Calculated properties

Compound, Symmetry, System, Method, Remark, Result
Sn2Ge5, P-1, "Si substituting for Ge (site 2 of 5), 1 in 20", r²SCAN+D3(BJ)+SOC, doubtful: it includes the strain energy of another functional's geometry, ΔE_sub 0.09 eV
pyrite-type PdN2, No. 205, "Br_N, 1/32 substitution", HSE06, -, calculated energy separation between the highest filled and lowest empty states 0.000 eV
MgLaRh4, No. 216, "neutral Rh_Mg, supercell of 24 atoms", r2SCAN, -, average nearest-neighbor outward relaxation at the defect site -0.015 Å; largest displacement magnitude among host-lattice atoms 0.268 Å
Mn2Fe5, No. 2, -, r2SCAN, -, net magnetic moment μ 2.95 μB per atom
ordered Ga0.25Al0.75P0.5As0.5, No. 38, "Sb_As, 1/8 substitution", HSE06, -, calculated largest energy gap near the Fermi level 1.730 eV; calculated energy separation between the highest filled and lowest empty states 1.730 eV
rock-salt PbPo, -, "(0 0 1) facet, thickness t = 16.4 Å", LAK, -, valence band maximum below the vacuum level 4.46 eV
BaScSi, No. 129, "(1 0 0) facet, thickness t = 11.9 Å", LDA, -, electronic density of states near the Fermi level (within about 0.2 eV) 1.120 states/eV per atom
VPd3Te8, C2/m, "Br substituting for Te (site 1 of 3), 1 in 24", r2SCAN, not the ground state, electronic density of states near the Fermi level (within about 0.4 eV) 0.507 states/eV per atom; spin polarization ratio near the Fermi energy 22.82 %; net spin magnetization integrated over the cell 6.282 Bohr magnetons; largest local magnetic moment (spin contribution) 2.150 Bohr magnetons
Ga3BN2As2, No. 1, -, r2SCAN, -, calculated energy band gap 0.00 eV
Ru5Ni3, No. 187, "(11-20) facet, thickness t = 5.3 Å", GAM, -, electronic density of states near the Fermi level (within about 0.2 eV) 1.821 states/eV per atom
TaSi2, No. 153, "Mg_Ta, 1/9 substitution", r²SCAN+rVV10, -, ΔE_sub 2.82 eV
ordered NbMo0.5W0.5O5, No. 115, -, r2SCAN, -, electronic density of states near the Fermi level (within about 0.4 eV) 0.297 states/eV per atom; energy relative to the composition-weighted average of NbMoO5 and NbWO5 in their P4/nmm forms -2.546 meV per atom